Simulation summary

HSE06 gives NiCoPd2Sb8 [P-1] a V/N of 21.3 A^3/atom.
HSE06 gives Al substituting for Zn in Mg5Zn3 [P63/mcm] (1 in 12) a substitutional energy of 0.30 eV.
r2SCAN gives AlFe8Ti3 [R3m] (remark: doubtful) a density of electronic states g(E) within roughly 0.4 eV on either side of the Fermi level of 0.583 states/eV per atom, an electron spin polarization in an energy window around E_F of 3.78 % and a largest on-site spin moment of 2.237 Bohr magnetons.
HSE06 predicts that Tl substituting for In (next to 4 P) in AgIn3P2Se2 [P-4m2] (1 in 12) has a substitutional energy of 0.99 eV.